Simulation summary

Crystal; Space group; System; Theory; Remark; Result
Mg on Si's site in free-standing monolayer MoSi2N4; -; -; r²SCAN+rVV10; "depends on the cell's size; not checked against measurements"; formation energy when neutral (from hcp Mg and diamond-structure Si) 2.68 eV
W(110) surface carrying 7.1 adsorbed chlorine atoms per nm², with no termination before adsorption; -; reaction HCl(g) → Cl(surface) + 1/2 H2(g), 0.85 nm² cell; r²SCAN+rVV10; this method missed its lab check; mean reaction energy between zero coverage and this coverage -1.97 eV
rebonded SB steps on clean Si(001)-(2×1); -; reaction GeH4(g) → GeH3* + H* (dissociative adsorption) at two neighbouring rebonded atoms at a step's foot (bare Si and bare Si), 4.73 nm² cell; r²SCAN+rVV10; "not checked against measurements; a structure isn't fully relaxed; the steps were kept buckled, though a level form with spins is lower in some methods"; reaction energy relative to the separated reactants -2.57 eV
isolated neutral Mg–Ar diatomic system; -; lowest electronic state found, positive if the Ar end is positive; scalar-relativistic r²SCAN; -; "μ at 0.125 Å separation 3.36 D; μ at 0.15 Å separation 3.41 D; μ at 0.2 Å separation 3.67 D; μ at 0.25 Å separation 4.13 D; μ at 0.3 Å separation -0.26 D; μ at 0.35 Å separation -0.38 D"
amorphous SiO2 with 4.1 OH per nm²; -; reaction O-H* + Ru(C6H6)(chd) → O-Ru(chd)(C6H6·H)* (Ru(C6H6)(chd) = (benzene)(1,3-cyclohexadiene)ruthenium), 1.45 nm² cell, gas at 10 Pa; transition-state theory on rev-vdW-DF2//r²SCAN+rVV10; "this method missed its lab check on sticking probabilities; a lower path may exist; one patch of a glass that a learned potential made; the product can fall back, so it assumes a further step that takes 1 s; the slab has a lower form; with estimated vibrations"; "log10 of net reaction events per site per second at 150 °C, disregarding competing reactions -14.7; log10 of net reaction events per site per second at 250 °C, disregarding competing reactions -14.8; log10 of net reaction events per site per second at 350 °C, disregarding competing reactions -14.9; log10 of net reaction events per site per second at 450 °C, disregarding competing reactions -14.9"
amorphous Ga-Zn oxide (Ga:Zn = 1:1); -; O atom (bonded to 2 Ga and 2 Zn at 1.84 to 2.18 Å), defect-free, quenched sample 2; LAK on r²SCAN geometries; "such values missed their lab check; a learned potential made the glass"; ¹⁷O QCC (C_Q) 3.23 MHz
surface reaction MoO(NH3)Cl4(ads) → MoOCl4(ads) + NH3(ads) on Mo/N-terminated β-Mo2N(001); -; -; r²SCAN+rVV10//rev-vdW-DF2; "this method puts whole depositions too far uphill; the program warned about an electronic state"; ΔE_rxn (species adsorbed separately) -1.55 eV
monoclinic hafnium zirconate; Pc, monoclinic; C incorporated on the O sublattice paired with C incorporated on the O sublattice (CO–CO), polar orthorhombic phase, Hf and Zr in alternate (001) planes, charge +2, on the O site with 2 Hf at 2.04 to 2.13 Å and 1 Zr at 2.17 Å and the O site with 2 Hf at 2.04 to 2.14 Å and 1 Zr at 2.17 Å; r²SCAN; leaves out electrons in basins with no nucleus; "O Bader charge (one atom, 2.8 Å from the defect center) -1.35 e; O Bader charge (one atom, 3.0 Å from the defect center) -1.34 e; Zr Bader charge (one atom, 3.0 Å from the defect center) 2.65 e; O Bader charge (one atom, 3.4 Å from the defect center) -1.33 e; Zr Bader charge (one atom, 3.5 Å from the defect center) 2.69 e; O Bader charge (one atom, 3.5 Å from the defect center) -1.33 e"
extra O atom at an interstitial site near the amorphous HfO2/amorphous InGaZnO4 interface; -; 0.5 Å into the amorphous HfO2 from interface 1, bonded to 1 Hf + 1 O + 1 Zn at charge 0, bonded to 1 Hf + 1 In + 1 Zn at charge -2, Fermi level at the VBM of amorphous InGaZnO4, against O2 molecules; HSE06; "one site in one model; includes a wider rearrangement of the stack; not converged with the cell's size; its depth differs with its charge; not checked against measurements"; E_form(q = -2) 4.49 eV
an antiparallel bilayer of PtS2 midway between AbC AcB and AbC BaC stacking; -; at +2% biaxial strain, sites lettered from the bottom, anions in capitals; r²SCAN+rVV10; not checked against measurements; "relative energy ΔE (reference: AbC AcB stacking) 25.12 meV per unit cell; vertical distance between the nearest atomic planes of adjacent layers 2.999 Å"
fcc Ir(111) / ~10 Å melt-quenched Ta2N / fcc Ir(111) junction; -; the lowest in energy of 3 small samples, listed from the bottom up, close-packed rows parallel, the two leads twinned; PBEsol + Landauer transport; "the same calculation in r2SCAN missed its lab check on sharp joins of pure metals; a learned potential made the glass"; "resistance-area product 3.22 fΩ m²; mean electron reflectivity 86.1 %; Landauer conductance per unit area 0.2676 ×10¹⁵ S/m²"
CH3C(CH)CH3(ads) → CH3C(C)CH3(ads) + H(ads) on the Ir(111) surface; -; -; harmonic transition-state theory on optB88-vdW//rev-vdW-DF2; the same calculation in rev-vdW-DF2 missed its lab check on barriers; "log10 of the forward rate constant in s⁻¹ at 200 °C 13.0; log10 of the forward rate constant in s⁻¹ at 300 °C 13.1; log10 of the forward rate constant in s⁻¹ at 400 °C 13.1; log10 of the reverse rate constant in s⁻¹ at 300 °C, per site at unit coverages 7.0"
reaction Ta(CH3)F4* + H* → TaF4* + CH4* on Al-terminated Al3Ta(110); -; -; r²SCAN+rVV10//rev-vdW-DF2; "the same calculation in rev-vdW-DF2 missed its lab check; a lower minimum lies just before the saddle"; E_TS − E_IS, with the reactants adsorbed separately as the initial state 0.48 eV
non-crystalline InGaZnO4; -; reaction Ga-O + H2 → Ga-H + H-O of one molecule with one Ga-O bond, at one 2.13 Å bond picked for a low transition state, with the attacked Ga bonded to 5 O, and the leaving O to 2 Zn, 1 In and 1 Ga at angles of 93°, 121° and 129° to the bond; r²SCAN+rVV10; "a learned potential made the glass; reducing the cations instead may be far more favourable"; "transition-state ΔZPE with respect to the free molecule and the bare glass 0.12 eV; ΔZPE of reaction (vs. free molecule + bare glass) 0.23 eV"
Ti adatom on bare GaN(10-10); -; -; rev-vdW-DF2; "the same calculation in r2SCAN+rVV10 missed its lab check on barriers; the adatom is metastable, as it's lower once it enters or rearranges the surface; assumes that the spin changes freely along the path"; "lowest hopping diffusion barrier 1.007 eV; hopping diffusion barrier along the second easiest direction 3.265 eV"
polar orthorhombic (Pca21) ZrO2 with Y on 12.5% of the cation sites and compensating vacancies on 3.12% of the O sites; -; stress-free, one quasi-random Zr28Y4O62 cell, single domain, axis 1 the long one and 3 along the polarization as counted from fluorite; r²SCAN; "not checked against measurements; a more distorted form of the stress-free polar phase is lower"; "C11 327 GPa; C22 361 GPa; C33 374 GPa; C23 130 GPa; C13 109 GPa; C12 135 GPa"
In adatom on a free-standing InSe monolayer containing a single top-layer Se vacancy; -; -; r²SCAN+rVV10; this method missed its lab check; "binding strength at the deepest site, measured from the isolated atom (positive if bound) 1.99 eV; energy at the penetration transition state, referenced to the free atom -0.36 eV; E_f at the lowest-energy site (μ_In = bulk In) 0.66 eV; energy relative to bulk In at the transition state for passing through 2.28 eV; energy change from an adatom on the pristine sheet to the most stable site -0.88 eV; transition-state energy of through-layer migration, adatom on the pristine layer as reference 0.74 eV"
Ru (0001), bare; -; "reaction Ru(tmm)(CO)3 → C7H5O3Ru* + H* (by C-H scission; Ru(tmm)(CO)3 = tricarbonyl(trimethylenemethane)ruthenium) at a full inhibitor layer of benzaldehyde (bound by benzaldehyde → C7H5O* + ½ H2; 2.5 per nm²), less one molecule per cell,, 1.57 nm² cell, gas at 10 Pa"; transition-state theory on optB88-vdW//r²SCAN+rVV10; "not checked against measurements; with estimated vibrations"; "Arrhenius activation energy at 250 °C, relative to the adsorbed state 0.69 eV; log10(k/s⁻¹) from the adsorbed state at 250 °C 5.8; log10 of the reverse rate constant in s⁻¹ at 250 °C 9.1; log10 of the reaction probability at 250 °C -4.5"
SrTiO3 (perovskite, 8 f.u. cell, 4 Ba in place of Sr); -; one quasi-random cell, (001) film at -1% biaxial strain, space group P42mc, pseudocubic axes a ≤ b; PBEsol; "not checked against measurements; for one orientation of the dopants; omits the quantum motion that keeps real SrTiO3 non-polar; includes local shifts around the defects"; "site-averaged Ti polar displacement δ_a 0.000 Å; average b-axis polar displacement of titanium atoms 0.000 Å; average Ti polar off-centering along c 0.141 Å"
Pca2_1 HfO2:(La,Sc) with 3.12% La and 3.12% Sc on the cation sublattice and 1.56% charge-compensating V_O on the O sublattice; -; stress-free, one quasi-random Hf30LaScO63 cell, single domain, axis 1 the long one and 3 along the polarization as counted from fluorite; LDA; not checked against measurements; "C44 92 GPa; C55 93 GPa; C66 128 GPa"
polar orthorhombic (Pca21) ZrO2 with La on 3.12% of the cation sites, Ga on 3.12% of the cation sites and compensating vacancies on 1.56% of the O sites; -; stress-free, one quasi-random Zr30LaGaO63 cell, uniform polarization reversal with oxygen crossing the cation planes, through Pbcm; r²SCAN; "the same calculation in r2SCAN+rVV10 missed its lab check; real films switch at far lower fields"; "E_c,int from the path's maximum slope, forward direction 14.5 MV/cm; intrinsic coercive field from max. dE/dP along the path, backward switching 13.9 MV/cm"
reaction Ni(cyclo[C(CHCH3)CHCHCHCH])(EtCp)* → Ni(EtCp)* + cyclo[C(CHCH3)CHCHCHCH]* on Al/Ni-terminated NiAl(110); -; -; harmonic transition-state theory on optB88-vdW//rev-vdW-DF2; "the same calculation in rev-vdW-DF2 missed its lab check on barriers; no saddle, as the path falls straight to the products"; "log10 of the forward rate constant in s⁻¹ at 200 °C 11.6; log10 of the forward rate constant in s⁻¹ at 300 °C 11.9; log10 of the forward rate constant in s⁻¹ at 400 °C 12.1; log10 of the reverse rate constant in s⁻¹ at 300 °C, per site at unit coverages 1.0"
aqueous ligand exchange [Ga(H2O)6]³⁺ + C4H2O4²⁻ → [Ga(C4H2O4)(H2O)4]⁺ + 2 H2O; -; ligand, in any protonation state: maleate; DLPNO-CCSD(T)/CBS//B3LYP-D4 plus ωB97M-V/SMD solvation with no outer waters; "the same calculation in ωB97M-V/SMD missed its lab check; the method's mean absolute error on like measurements is 9.5 log units"; log10 K_assoc at T = 25 °C 24.0
wurtzite AlN with Zn on 25% of the cation sites and Ti on 25% of the cation sites; -; stress-free, one quasi-random Al24Zn12Ti12N48 cell; r²SCAN; the same calculation in r2SCAN+rVV10 missed its lab check; "in-plane optical dielectric constant (perpendicular to c) 5.79; high-frequency dielectric constant parallel to the c axis 6.07"
reaction Ta(CH3)3Cl2* + SiI3* → Ta(CH3)3Cl* + SiClI3* on the Si-terminated TaSi2(10-12) surface; -; -; RPBE//rev-vdW-DF2; -; E_TS − E_IS, with the reactants adsorbed separately as the initial state 1.80 eV
a free-standing (110) film of 8 cation layers cut from polar orthorhombic (Pca21) ZrO2; -; polar axis c, with 1 H2O taken up on each face per 37 Å² cell; r²SCAN+rVV10; "the same calculation in HSE06 missed its lab check; sensitive to the arrangement of H; the k-mesh can miss a band edge"; depth of the bulk valence band maximum below the average of the two surface vacuum levels 6.37 eV
clean Si(001)-2×1; -; "reaction PH3(g) → PH2* + H* (dissociative adsorption; PH2 goes to the Si atom and H to the C atom) at the two atoms of one dimer (bare Si and bare C), 2.36 nm² cell"; r²SCAN+rVV10; -; "transition-state interatomic distance of the P–Si bond made in the reaction 2.29 Å; transition-state interatomic distance of the H–C bond made in the reaction 1.81 Å; TS bond length of the P–H bond that is cleaved 1.52 Å; lower limit of the transition-state imaginary frequency 1088 cm⁻¹"
amorphous oxide with a metal composition of In:Ga:Zn = 10:1:1; -; "In atom (bonded to 5 O; 3.61 Å from the defect) at interstitial H (charge +1; as a hydroxyl; nearest metals In at 2.6 Å, In at 2.7 Å, In at 2.7 Å, Ga at 2.9 Å and In at 3.0 Å)"; HSE06 on r²SCAN geometries; "such values missed their lab check, which had only other elements; a learned potential made the glass"; QCC C_Q for In-115 245 MHz
amorphous oxide with a metal composition of In:Ga:Zn = 3:1:1; -; O atom (bonded to 4 In at 2.18 to 2.30 Å), defect-free, quenched sample 2; HSE06 on r²SCAN geometries; "such values missed their lab check; a learned potential made the glass"; ¹⁷O QCC (C_Q) 2.42 MHz
wz-ZnO with a cation-site Be concentration of 8.33%; -; (0001) film at +2% biaxial strain, one quasi-random Zn44Be4O48 cell; LDA; not checked against measurements; "low-frequency dielectric constant for E ⊥ c, clamped cell 9.49; static k value along c at fixed strain 10.32"
thermal ALD of IrAl on Al/Ir-terminated IrAl(110) from Ir(acac)3, then Al(C2H5)3; -; doses: 10 Pa for 2 s then 100 Pa for 10 s, with 5 s purges, acac: acetylacetonate; a mean-field microkinetic model on r²SCAN+rVV10//rev-vdW-DF2 (worse than guessing on published processes); "this model missed its lab check; the model has no sink for the precursor's carbon, so any that stays limits growth; no growth of IrAl, with solid Al2O3 favoured; that may be false, as this functional puts deposition too far uphill; not yet steady"; "net Al deposition per ALD cycle at 300 °C 0.033 atoms/nm²; net Ir deposition per ALD cycle at 300 °C 0.00 atoms/nm²"
polar orthorhombic (Pca21) HfO2 with Tb on 12.5% of the cation sites and compensating vacancies on 3.12% of the O sites; -; stress-free, one quasi-random Hf28Tb4O62 cell, single domain, axis 1 the long one and 3 along the polarization as counted from fluorite; r²SCAN; not checked against measurements; "C44 79 GPa; C55 61 GPa; C66 103 GPa"